Calculated properties

CCSD(T)//ωB97X-D3(BJ) run on gaseous RhCp(N2), name: (cyclopentadienyl)(dinitrogen)rhodium (remark: not checked against measurements) finished: anion VDE = 1.48 eV
ωB97M-V//ωB97X-D3(BJ) run on gaseous MnCp(CO)(PF3), name: carbonyl(cyclopentadienyl)(trifluorophosphine)manganese (remark: not checked against measurements) finished: anion VDE = 1.96 eV